Simulation summary

Within HSE06 on r²SCAN geometries, an O atom (bonded to 2 In and 1 Ga; 2.71 Å from the defect) at interstitial H (charge -1; as H on metal; nearest metals In at 1.8 Å, In at 2.0 Å, Ga at 2.4 Å, Ga at 3.3 Å and Ga at 3.6 Å) in amorphous In-Ga oxide (In:Ga = 2:1) (remark: such values missed their lab check; a learned potential made the glass; usually not the lowest form at this charge) is found to have an electric quadrupole coupling constant C_Q of the O-17 nucleus of 5.22 MHz. A Zn atom (neighbours O at 1.87, 1.94, 1.95 and 2.41 Å; nearest metal Zn at 2.58 Å; 2.34 Å from the defect) at an O vacancy (charge +2; the missing O was bonded to 1 In and 3 Zn; nearest metals Zn at 2.2 Å, In at 2.3 Å, Zn at 2.3 Å, Zn at 2.5 Å and Zn at 3.3 Å) in amorphous In-Zn-O with In:Zn = 1:5 was studied in HSE06 on r²SCAN geometries (remark: such values missed their lab check; a learned potential made the glass), where its ⁶⁷Zn NQCC (C_Q) equals 43.0 MHz and its asymmetry ηQ of the quadrupole coupling tensor equals 0.70. Si₂H₆* + I* → SiH₃SiH₂* + HI* at the Si-terminated (110) facet of Mo₃Si with 5.9 I per nm² already preadsorbed (1.35 nm² cell) was studied in RPBE//rev-vdW-DF2 (remark: it may split as it lands; the barrier may be too high, as the path starts above the reactants' lowest state; the layer rearranges into a higher form than its reference, and a lower one may exist), where its activation energy Ea (reference: reactants adsorbed separately) equals 2.05 eV. Within r2SCAN, W on Ta's site in amorphous Ta39Al14N47 (mean over sites) (remark: a learned potential made the glass) is found to have a net Bader charge of W of 0.86 e, a Bader volume of W of 15.6 Å^3, a local moment on the W atom of 0.1 Bohr magnetons and a separation of the tungsten atom from its closest neighbor of 2.06 angstrom. Ru_6 on fully CH₃-terminated Si(111) (one CH₃ on each top Si atom) (lowest heaped or upright form) was studied in r²SCAN+rVV10 (remark: may include a change of the surface itself; an atom lies within the surface; the lowest form lies wholly beneath the top layer), where its d_min(Ru-Ru) in the cluster equals 2.79 angstrom, its nearest-neighbor distance to a surface Si atom equals 2.30 angstrom, its ms of the cluster (Hirshfeld, net) equals 0.0 Bohr magnetons and its E_adh (vs. isolated cluster at its as-adsorbed geometry, positive if bound) equals 26.60 eV. The band of the bend of NH bonded to two Si (mixed with the antisymmetric Si-N stretch of NH bonded to two Si; the 2nd highest in wavenumber of 3 such; one mode per cell) at the reacting site after the step N-H* + HfI4 → N-HfI3* + HI on β-Si₃N₄(0001) with 6.0 NH₂/nm² and 6.0 NH/nm² (1.5 nm² cell) was studied in r²SCAN+rVV10 (remark: not checked against measurements; the product may have lower forms), where its infrared intensity I⊥ (per cell, field perpendicular to the surface plane) equals 21 km/mol. Within LAK on r²SCAN geometries, an O atom (bonded to 1 In and 2 Ga; to 2 In and 2 Ga without the defect; 3.22 Å from the defect) at an O vacancy (charge +2; the missing O was bonded to 3 Ga; nearest metals Ga at 2.1 Å, Ga at 2.5 Å, Ga at 2.8 Å, Ga at 3.1 Å and Ga at 3.2 Å) in amorphous In-Ga-O with In:Ga = 1:5 (remark: such values missed their lab check; a learned potential made the glass) is found to have an electric quadrupole coupling constant C_Q of the O-17 nucleus of 4.29 MHz. Within transition-state theory on r²SCAN+rVV10 with RPBE's prefactor, Ru/Ni(100), single adatom at a close-packed step (remark: this method missed its lab check on barriers; the adatom is metastable, as it's lower once it enters or rearranges the surface) is found to have a rate constant k(25 °C) per path for hops along the step's lower edge of 19000 s⁻¹, a rate constant k(100 °C) per path for hops along the step's lower edge of 860000 s⁻¹, a rate constant k(250 °C) per path for hops along the step's lower edge of 6.7e+07 s⁻¹ and a rate constant k(400 °C) per path for hops along the step's lower edge of 7.5e+08 s⁻¹. a single Cl adatom on one-layer WS₂ was studied in r²SCAN+rVV10 (remark: not checked against measurements), where its adatom adsorption energy E_ads (gas-phase atom as zero, negative if bound) equals -0.811 eV. Within r2SCAN, an O atom (bonded to 1 In and 2 Zn; 3.28 Å from the defect) at an O vacancy with one H 3.2 Å away (charge -1; as H on metal; the missing O was bonded to 4 Zn; the metals nearest to the vacant site are Zn at 1.5 Å, Zn at 1.6 Å, Zn at 2.0 Å, Zn at 2.7 Å and Zn at 3.2 Å) in amorphous In-Zn-O with In:Zn = 1:3 (remark: not checked against measurements; a learned potential made the glass; it may ionize in a larger cell; metals trap two of the electrons, and in HSE06 such forms are almost never as stable as charge +1; without the cell's charged background, about 0.2 eV higher per unit of positive charge; with the core hole its sign may differ) is found to have an O 1s BE shift (initial state only) vs. mean O BE of the defect-free film of -0.45 eV and an initial-state O 1s core-level binding energy shift relative to the same atom in the defect-free structure of -0.11 eV. Within transition-state theory on r²SCAN+rVV10, the reaction Si-O + NH3 → Si-NH2 + H-O of one molecule with one Si-O bond in amorphous Si₄₄O₆₆ (SiOₓ, x = 1.5) (at one 1.61 Å bond picked as typical, with the attacked Si bonded to 4 O, and the leaving O to 2 Si at an angle of 165° to the bond) (remark: not checked against measurements; the glass is a bond-switching model; other bonds change too; may be several orders of magnitude too high; includes the molecule's move from another atom, where it may react more easily; no tunnelling or back reaction) is found to have a base-10 logarithm of the unimolecular rate constant in s⁻¹ for reaction of the pre-reactive complex at 25 °C of -30.1. the reaction of HF with In(OH)₂(H₂O)–OIn(OH)₂(H₂O) (model compound for In₂O₃) that cleaves the In–O linkage in aqueous solution (3 further explicit waters, etchant at 1 mol/L, a path on which the metal first binds the new group) was studied in r²SCAN-D4/SMD//B3LYP-D4 (remark: this method missed its lab check; includes the metal's uptake of water; the metal may hold too few waters; forms with a further bridge, which can be much lower, were left out), where its G(reactant complex) − G(separated reactants) at 25 °C equals -83.4 kJ mol⁻¹, its ΔG of TS1 for In-F bond formation at 25 °C with respect to the separate reactants equals -52.5 kJ mol⁻¹, its relative free energy of TS2 at 25 °C (In-O cleavage, separated reactants taken as zero) equals -60.9 kJ mol⁻¹ and its free energy of the product complex with respect to the isolated reactants at 25 °C equals -63.6 kJ mol⁻¹. an MFM capacitor at V = 0 (film: Pca21 ZrO₂ (001), both electrodes: RuO₂ (100) with O termination) (8 cation planes thick, rutile RuO2 strained to fit the film, abrupt single-domain model, polarization counted from cubic fluorite, polarized from bottom to top, with one O moved from the film's outermost layer into the electrode at the bottom interface, one per 80 Å², neutral cell) was studied in PBEsol with a finer k-mesh on r²SCAN+rVV10 geometries (remark: the same calculation in r2SCAN+rVV10 missed its lab check; an electrode reconstructed; an energy is sensitive to spin; includes a change in the film far from the defect; the film's middle turned into the tetragonal phase), where its energy to remove that O from the film and insert it into the electrode equals 4.61 eV. Within r2SCAN, interstitial H in a non-crystalline In-Ga-Sn mixed oxide (In:Ga:Sn = 4:1:1 by moles of metal) (155-atom sample no. 6) (remark: a learned potential made the glass; not checked against measurements; the RPA puts such levels lower in energy) is found to have an E_CBM − ε(+1/-1) for the lowest-energy site at each q (hydride only at q = -1) of -1.48 eV. Interstitial O at the As core of the Frank partial of vacancy type in GaAs (space group F-43m) (Burgers vector 1/3⟨111⟩, line along ⟨110⟩, fault plane (111), lowest core structure found, one defect per 16.0 Å of line) was studied in HSE06 on r²SCAN geometries (remark: not checked against measurements), where its equilibrium charge state q at the dislocation core for EF = E_VBM + Eg/2 equals 0.00 e, its ground-state charge of the defect in bulk material away from the dislocation, EF at the middle of the band gap equals 0.00 e, its ε(+2/0) − E_VBM,bulk at the core equals 0.44 eV, its ε(0/-2) − E_VBM,bulk at the core equals 1.13 eV and its 0/-2 charge-state transition energy in the bulk crystal, away from the dislocation, referenced to the bulk valence band edge equals 1.26 eV. Within r2SCAN, a single Sn atom inserted into the a-Si:H network at 10 at.% H (charge 0, mean over cells' lowest sites) (remark: a learned potential made the glass) is found to have a net magnetic moment (spin) of 0.0 Bohr magnetons. CH3CH2CH2CH3 adsorbed on Al/Ru-terminated RuAl(110) was studied in rev-vdW-DF2, where its d(C–C) in the adsorbate equals 1.52 angstrom. Within LAK on r²SCAN geometries, an H atom (neighbours Zn at 1.68 Å (which has 3 O), Zn at 1.82 Å (3 O), In at 2.25 Å (5 O); nearest O at 2.55 and 2.75 Å) at an O vacancy holding one H (charge +1; as H on metal; the missing O was bonded to 2 In and 2 Zn; nearest metals Zn at 1.9 Å, Zn at 1.9 Å, In at 2.1 Å, In at 2.5 Å and Zn at 3.7 Å) in non-crystalline In–Ga–Zn oxide with [In]:[Ga]:[Zn] = 3:1:1 (remark: such values missed their lab check, which had only other elements; a learned potential made the glass) is found to have a ²H quadrupolar coupling constant (C_Q) of 0.051 MHz and an asymmetry ηQ of the quadrupole coupling tensor of 0.67. Within binary-encounter-Bethe (BEB) theory on G0W0 levels//ωB97X-D3(BJ), gaseous SnCl2(OMe2) (name: dichloro(dimethyl ether)tin) (remark: not checked against measurements) is found to have an electron energy at the ionization cross section maximum of 68 eV. polar orthorhombic (Pca21) Hf₀.₅Zr₀.₅O₂ with Mg on 6.25% of the cation sites and W on 6.25% of the cation sites (stress-free, one quasi-random Hf14Zr14Mg2W2O64 cell, uniform polarization reversal with oxygen crossing the cation planes, through Pbcm) was studied in PBEsol (remark: the same calculation in r2SCAN+rVV10 missed its lab check; real films switch at far lower fields), where its ideal coercive field from the steepest point of the switching energy profile, forward equals 16.5 MV/cm and its homogeneous-switching coercive field from the path's steepest slope, backward equals 15.6 MV/cm. Within rev-vdW-DF2 with HSE06 band edges, the F_S defect in Ge4 S3 Se1 (space group P1̄) (an ordered alloy, on the 2i site with 3 Ge neighbours at a mean 2.44 Å, with the pure elements as reservoirs) (remark: not checked against measurements) is found to have a formation energy ΔEf with the Fermi level at the center of the bandgap of -1.42 eV and a preferred defect charge q with the electron chemical potential at mid-gap of 1 e. Within ωB97M-V//ωB97X-D3(BJ), the exchange reaction ZrH₂F₂(g) + AlH₃(g) → ZrH₃F(g) + AlH₂F(g) (remark: not checked against measurements) is found to have a ΔH of reaction at 298 K of 52.9 kJ mol⁻¹, a reaction Gibbs free energy (T = 100 °C, p = 1 bar) of 50.1 kJ mol⁻¹, a reaction Gibbs free energy (T = 200 °C, p = 1 bar) of 49.4 kJ mol⁻¹, a reaction Gibbs free energy (T = 300 °C, p = 1 bar) of 48.6 kJ mol⁻¹ and a reaction Gibbs free energy (T = 400 °C, p = 1 bar) of 47.8 kJ mol⁻¹. Within r2SCAN, an In atom (bonded to 5 O; to 6 O without the defect; 2.89 Å from the defect) at an O vacancy holding one H (charge +1; as H on metal; the missing O was bonded to 3 In; nearest metals In at 2.1 Å, In at 2.2 Å, In at 2.9 Å, In at 3.7 Å and In at 3.7 Å) in non-crystalline In–Ga–Zn oxide with [In]:[Ga]:[Zn] = 4:1:1 (remark: not checked against measurements; a learned potential made the glass; without the cell's charged background, about 0.2 eV higher per unit of positive charge; with the core hole its sign may differ) is found to have an In 1s BE shift (initial state only) vs. mean In BE of the defect-free film of 0.29 eV and an initial-state In 1s core-level binding energy shift relative to the same atom in the defect-free structure of 0.47 eV. Within PBEsol ΔSCF on HSE06 geometries, an O atom (bonded to 2 Si at 1.61 to 1.62 Å with an angle of 153°; 2.5 Å from the defect's centre; 4.9 Å into the amorphous SiO2 from the other interface) at an O vacancy (charge 0; 5.5 Å into the amorphous SiO2 from the interface) in a stack of SiO2 on Si(110) (remark: atoms' shifts narrowly missed their lab check; one small model of the interface) is found to have an oxygen 1s binding energy minus its average over the interior of the amorphous SiO₂ lacking the defect of -0.10 eV, an O 1s initial-state shift with respect to the average binding energy in the interior of the amorphous SiO₂ without the defect of 0.08 eV and a screening contribution to the O 1s binding-energy shift with respect to the average inside the a-SiO₂ without the defect of -0.18 eV.